## model native CuO_x surface (Cu$_{2}$O(100), 5.6 bridge-bonded OH per nm²) relative to an amorphous SiO$_{2}$ surface (4.1 OH per nm²), initial uptake of MoCl5 after the inhibitor aniline (100 Pa; a layer with a one-molecule gap in each cell wherever it stays), partial pressure of the precursor: 10 Pa
transition-state theory on optB88-vdW//r²SCAN+rVV10 (no better than guessing on published processes) results
remark: r2SCAN+rVV10 missed its lab check on sticking probabilities; first steps on ideal surfaces, not a film's selectivity; one patch of a glass that a learned potential made; the limits are for a further step that takes 1 s or no time; the slab has a lower form; this approach missed its lab check on selectivity; uptake on SiO2 may be too low; uptake on oxidised Cu is rough
lower limit of the base-10 logarithm of the rate of uptake on oxidised Cu relative to that on SiO$_{2}$ at 400 °C: -0.7
log10 of the oxidized-Cu/SiO$_{2}$ uptake rate ratio, upper limit, at 400 °C: 0.4